Simulation summary

## Rb2SnF2Cl4 in C2/m
PET-MAD-S 1.6 (machine-learned potential) results
heat of formation: -2.15 eV per atom

## CaMgZnWO6 in R3
WC results
heat of formation: -2.37 eV per atom

## Ta2Nb3Ge in R-3m
PBEsol results
heat of formation: -0.04 eV per atom

## Y3ZnCd2In6 in C2/m
LDA results
remark: doubtful: it includes the strain energy of another functional's geometry
heat of formation: -0.47 eV per atom

## Ta2BeNb3 in R-3m
MACE-MPA-0 (machine-learned potential) results
heat of formation: 0.14 eV per atom

## Mg2TaN3 in Cmc21
LDA results
remark: doubtful: it includes the strain energy of another functional's geometry
heat of formation: -1.34 eV per atom

## LaHfPt2Ge2 in P-3m1
MS-B86bl results
heat of formation: -1.09 eV per atom

## TaNbPd2 in P4/mmm
HSE06 results
heat of formation: -0.37 eV per atom

## Fe3Al2Pb in P-6m2
HSE06 results
heat of formation: 0.07 eV per atom

## CuAu-ordered CuAlSe2 in P-4m2
PBEsol results
heat of formation: -0.59 eV per atom

## KAg2YCl6 in R-3
TM results
heat of formation: -1.57 eV per atom

## CdHg2ZnTeS3 in Amm2
MACE-MPA-0 (machine-learned potential) results
heat of formation: -0.38 eV per atom

## LaAlBr6 in Fm-3m
PBEsol results
heat of formation: -1.54 eV per atom

## YScV2O8 in I-4
LDA results
heat of formation: -3.26 eV per atom

## Mo2CuAl in I4/mmm
HSE06 results
remark: doubtful: it includes the strain energy of another functional's geometry
heat of formation: 0.02 eV per atom

## B3PAsSb in Imm2
vdW-DF results
heat of formation: 0.07 eV per atom

## Pd5SnSe2 in I4/mmm
optB88-vdW results
remark: doubtful: it includes the strain energy of another functional's geometry
heat of formation: -0.35 eV per atom

## CdAuSn in F-43m
LDA results
heat of formation: -0.23 eV per atom

## La5AgS8 in F-43m
LDA results
remark: doubtful: it includes the strain energy of another functional's geometry
heat of formation: -1.87 eV per atom

## SrRhSb in P63/mmc
r2SCAN results
heat of formation: -0.79 eV per atom

## MgTi4SnC2 in P-6m2
HSE06 results
remark: doubtful: it includes the strain energy of another functional's geometry
heat of formation: -0.71 eV per atom

## Pt4Pd6LiZn in I4/mmm
r²SCAN+rVV10 results
heat of formation: -0.20 eV per atom

## GaScInN3 in P2/m
HSE06 results
heat of formation: -0.55 eV per atom

## PdPt3Ag2Ga2 in I4mm
AM05 results
remark: doubtful: it includes the strain energy of another functional's geometry
heat of formation: -0.41 eV per atom

## SrGe2Cl6 in C2/m
rVV10 results
heat of formation: -1.56 eV per atom

## ZrTa3Al2C2 in P3m1
vdW-DF2 results
heat of formation: -0.55 eV per atom

## Sc6Cu4AlIn in I4/mmm
r2SCAN results
heat of formation: -0.37 eV per atom

## MoW5Ru2C2N2 in C2
PET-OMat-S (machine-learned potential) results
heat of formation: 0.03 eV per atom

## ZrRhPdAl in I-4m2
LDA results
heat of formation: -0.88 eV per atom

## InB3P2Sb2 in P3m1
PET-OMat-S (machine-learned potential) results
heat of formation: 0.28 eV per atom

## ZnHg4SSeTe3 in Cm
TM results
remark: doubtful: it includes the strain energy of another functional's geometry
heat of formation: -0.15 eV per atom

## W6PtAg in Pm-3
mBEEF results
heat of formation: 0.26 eV per atom